Calculated properties

Q: What does r2SCAN+rVV10 give for the reaction GaCl2* → GaCl* + Cl* (decomposition of an adsorbed fragment; the group's Cl moves to a surface Si atom that is three or more bonds from its site, and its Ga atom bonds to a surface Si atom that is two bonds from its site) at the two atoms of one dimer (Si-GaCl2 and Si-Cl) on otherwise bare Si(001)-(2×1) (2.36 nm² cell) (remark: this method missed its lab check on barriers; a lower path may exist; a state with two lone dangling bonds may have a lower, spin-polarized form; the reference surface isn't in its lowest form)?
A: The Ea from an intermediate is 0.05 eV and the reverse activation barrier Ea(rev) is 0.85 eV.

Task: estimate the rev-vdW-DF2//r2SCAN+rVV10 result for the reaction O-AlCl2* + NH3 → O-AlCl(NH2)* + HCl (co-reactant's ligand exchange; following O-H* + AlCl3 → O-AlCl2* + HCl; the grafted Al is bonded to one O and one OH of the surface) on α-cristobalite SiO2(101) surface with a single-silanol density of 4.9 nm⁻² (1.63 nm² cell) (remark: r2SCAN+rVV10 missed its lab check on barriers; a higher saddle may lie on the way; no saddle was found).
Answer: forward reaction barrier from the adsorbed state 1.54 eV